DFT results

According to r²SCAN, an O atom (bonded to 2 In, 1 Ga and 1 Zn; 3.68 Å from the defect) at an O vacancy holding one H (charge -1; as H on metal; the missing O was bonded to 2 Ga and 1 Zn; nearest metals Zn at 1.5 Å, Ga at 1.7 Å, Ga at 2.1 Å, In at 3.3 Å and In at 3.8 Å) in a-InGaZnO4 at a low density of 5.24 g/cm³ (remark: such values missed their lab check; a learned potential made the glass; metals trap two of the electrons, and in HSE06 such forms are almost never as stable as charge +1) has a nuclear quadrupole coupling constant C_Q of ¹⁷O of -2.22 MHz and an asymmetry ηQ of the quadrupole coupling tensor of 0.72.